Computed values

Calculations on NaLuTe2 (P-6m2) with PBEsol yield a volume of 29.3 Å3/atom.
Calculations on Ba2PdTe (barium palladium telluride) (No. 166) with PBEsol yield a Voigt–Reuss–Hill shear modulus of 15.76 GPa, a Hill-averaged Young's modulus of 40.49 GPa, a stiffness matrix element C11 of 50.70 GPa, a stiffness matrix element C12 of 18.38 GPa and a stiffness matrix element C13 of 24.50 GPa.